DFT results

PBEsol run on CoAg2Cu in P2/m, monoclinic, +1.6% biaxial strain in the (010) plane, other dimensions held finished: net magnetic moment μ = 0.40 μB/atom
PBEsol run on alpha-cesium fluorosulfite, -1% biaxial strain in the (001) plane finished: mean atomic volume = 21.7 A^3/atom